First-principles data

* RuO4 (space group P-43n), -2.4% biaxial strain in the (111) plane: r2SCAN+D3(BJ) a 8.251 Å, ρ 3.908 g/cc, average nearest-neighbor distance 1.688 Å, smallest first-neighbour distance of ruthenium 1.688 Å, longest center-to-vertex distance in the Ru coordination polyhedron 1.688 Å, strain perpendicular to the (111) plane 1.511 %; vs measured: unstrained RuO4 (monoclinic, C2/c): density = 3.29 g/cm³ (298 K)
* GeSSe (space group P3m1), +1% [1-100] uniaxial strain, lateral dimensions fixed: PBE+D3 total energy per atom referenced to zero strain 0.859 meV/atom, σ (uniaxial, tension positive) 1.258 GPa